Simulation summary

Q: What does r2SCAN+rVV10 give for a neutral As atom on Si's site in Br-passivated Si(001)-(2×1) (2.36 nm² cell) (remark: this method missed its lab check)?
A: The E_seg, 9th → 6th layer (negative if favorable) is 0.01 eV and the segregation energy from the ninth atomic layer to the top atomic layer, with that site's Br gone to the gas as ½ Br2 (negative if favourable) is 0.42 eV.

Task: estimate the r2SCAN+rVV10 result for a surface O atom (bonded to H and Ga, and to Mg of the adsorbate; accepting an H bond from O; 0.8 Å below the adsorbate-free surface's top heavy atom) beside the adsorbed product of the step O-Mg(C5H5)* + H2O → O-Mg(OH)* + CpH (earlier: MgCp2 binds at O-H and loses Cp as CpH) on amorphous InGaZnO4 bearing 6.9 OH groups per square nanometer (coverage 0.86 per nm²) (remark: one small patch, and a learned potential made the glass; the surface is metastable, as it has a lower form; the product may have lower forms).
Answer: bond distance R(O–H) 0.96 Å, bond distance R(O–Ga) 1.91 Å, O–Mg bond length to the adsorbate 2.15 Å and accepted H-bond length (H···acceptor, O donor) 2.09 Å

Q: What does harmonic transition-state theory on RPBE//rev-vdW-DF2 give for the reaction Co(iPr-amd)* → Co(CH3CH(CH2)NC(CH3)NCH(CH3)CH3)* + H* on Al/Co-terminated CoAl(110) (iPr-amd: N,N'-diisopropylacetamidinate) (remark: the program warned about an electronic state)?
A: The base-10 logarithm of the forward reaction rate constant in s⁻¹ at 200 °C is 12.3, the base-10 logarithm of the forward reaction rate constant in s⁻¹ at 300 °C is 12.7, the base-10 logarithm of the forward reaction rate constant in s⁻¹ at 400 °C is 13.0 and the log10 kb (s⁻¹ per site, unit coverages) at 300 °C is 7.9.

Task: estimate the transition-state theory on rev-vdW-DF2//r2SCAN+rVV10 result for hexanethiol adsorbed on SiOCH model surface of methylated a-SiO2 (2.8 Si-CH3/nm², 1.4 OH/nm²) (1.45 nm² cell) (remark: not checked against measurements; one patch of a glass that a learned potential made; the slab may have a lower form).
Answer: Arrhenius activation energy of molecular desorption at 250 °C 0.70 eV, log10(k_des/s⁻¹) for molecular desorption at 150 °C 9.3, log10(k_des/s⁻¹) for molecular desorption at 250 °C 11.0, log10(k_des/s⁻¹) for molecular desorption at 350 °C 12.0 and log10(k_des/s⁻¹) for molecular desorption at 450 °C 12.8